Calculated properties

a-InGaO (In:Ga = 3:1), In atom (bonded to 6 O; to 5 O without the defect; 2.55 Å from the defect) at interstitial H (charge +1; as a hydroxyl; nearest metals Ga at 2.2 Å, In at 2.6 Å, In at 3.0 Å, Ga at 3.1 Å and In at 3.2 Å) | r2SCAN (remark: not checked against measurements; a learned potential made the glass; without the cell's charged background, about 0.2 eV higher per unit of positive charge; with the core hole its sign may differ) | initial-state In 1s binding-energy shift (relative to its element's mean in the defect-free film) -0.22 eV | initial-state In 1s binding-energy shift (relative to the same atom without the defect) -0.19 eV
a-InGaO (In:Ga = 1:1), In atom (bonded to 6 O; 3.64 Å from the defect) at an O vacancy with one H 3.2 Å away (charge -1; as H on metal; the missing O was bonded to 1 In and 2 Ga; the metals nearest to the vacant site are In at 1.7 Å, Ga at 1.7 Å, Ga at 2.2 Å, Ga at 2.6 Å and Ga at 3.5 Å) | r2SCAN (remark: not checked against measurements; a learned potential made the glass; metals trap two of the electrons, and in HSE06 such forms are almost never as stable as charge +1; includes a lasting rearrangement of the glass; without the cell's charged background, about 0.2 eV higher per unit of positive charge; with the core hole its sign may differ) | initial-state In 1s binding-energy shift (relative to its element's mean in the defect-free film) -0.08 eV | initial-state In 1s binding-energy shift (relative to the same atom without the defect) 0.00 eV
In2O3 in the amorphous state, In atom (bonded to 6 O; 3.38 Å from the defect) at interstitial H (charge -1; as a hydroxyl; nearest metals In at 2.3 Å, In at 2.6 Å, In at 2.7 Å, In at 2.9 Å and In at 3.0 Å) | r2SCAN (remark: not checked against measurements; a learned potential made the glass; metals trap two of the electrons, and in HSE06 such forms are almost never as stable as charge +1; includes a lasting rearrangement of the glass; without the cell's charged background, about 0.2 eV higher per unit of positive charge; with the core hole its sign may differ) | initial-state In 1s binding-energy shift (relative to its element's mean in the defect-free film) 0.25 eV | initial-state In 1s binding-energy shift (relative to the same atom without the defect) 0.02 eV
amorphous In-Zn oxide (In:Zn = 2:1), In atom (bonded to 5 O; 3.47 Å from the defect) at two interstitial H from a split H2 (charge 0; as one H on metal and a hydroxyl; the metals nearest to either H are Zn at 1.6 Å, Zn at 1.7 Å, In at 2.6 Å, Zn at 2.6 Å and In at 2.6 Å) | r2SCAN (remark: not checked against measurements; a learned potential made the glass; with the core hole its sign may differ) | initial-state In 1s binding-energy shift (relative to its element's mean in the defect-free film) 0.02 eV | initial-state In 1s binding-energy shift (relative to the same atom without the defect) -0.01 eV
amorphous indium gallium zinc oxide with an atomic ratio of In:Ga:Zn = 3:1:2, In atom (bonded to 5 O and 1 H; to 6 O without the defect; 1.90 Å from the defect) at an O vacancy with one H 3.6 Å away (charge -1; as H on metal; the missing O was bonded to 3 In and 1 Ga; the metals nearest to the vacant site are Zn at 1.5 Å, Ga at 1.6 Å, In at 2.5 Å, Zn at 2.8 Å and Zn at 3.5 Å) | r2SCAN (remark: not checked against measurements; a learned potential made the glass; it may ionize in a larger cell; metals trap two of the electrons, and in HSE06 such forms are almost never as stable as charge +1; without the cell's charged background, about 0.2 eV higher per unit of positive charge; with the core hole its sign may differ) | initial-state In 1s binding-energy shift (relative to its element's mean in the defect-free film) -0.10 eV | initial-state In 1s binding-energy shift (relative to the same atom without the defect) 0.11 eV
amorphous In-Zn oxide (In:Zn = 5:1), In atom (bonded to 5 O; 3.78 Å from the defect) at an O vacancy holding one H (charge -1; as H on metal; the missing O was bonded to 4 In; nearest metals In at 1.7 Å, In at 2.4 Å, In at 2.4 Å, In at 2.8 Å and Zn at 3.4 Å) | r2SCAN (remark: not checked against measurements; a learned potential made the glass; metals trap two of the electrons, and in HSE06 such forms are almost never as stable as charge +1; without the cell's charged background, about 0.2 eV higher per unit of positive charge; with the core hole its sign may differ) | initial-state In 1s binding-energy shift (relative to its element's mean in the defect-free film) 0.12 eV | initial-state In 1s binding-energy shift (relative to the same atom without the defect) -0.03 eV
amorphous In-Ga oxide (In:Ga = 1:2), In atom (bonded to 6 O; to 5 O without the defect; 2.66 Å from the defect) at interstitial H (charge +1; as a hydroxyl; nearest metals In at 2.5 Å, In at 2.5 Å, In at 2.7 Å, Ga at 2.7 Å and Ga at 2.7 Å) | r2SCAN (remark: not checked against measurements; a learned potential made the glass; without the cell's charged background, about 0.2 eV higher per unit of positive charge; with the core hole its sign may differ) | initial-state In 1s binding-energy shift (relative to its element's mean in the defect-free film) -0.16 eV | initial-state In 1s binding-energy shift (relative to the same atom without the defect) -0.04 eV
a-InGaO (In:Ga = 2:1), In atom (bonded to 5 O; 2.84 Å from the defect) at interstitial H (charge +1; as a hydroxyl; nearest metals Ga at 2.5 Å, In at 2.7 Å, In at 2.8 Å, Ga at 3.1 Å and In at 3.1 Å) | r2SCAN (remark: not checked against measurements; a learned potential made the glass; includes a lasting rearrangement of the glass; without the cell's charged background, about 0.2 eV higher per unit of positive charge; with the core hole its sign may differ) | initial-state In 1s binding-energy shift (relative to its element's mean in the defect-free film) -0.12 eV | initial-state In 1s binding-energy shift (relative to the same atom without the defect) -0.05 eV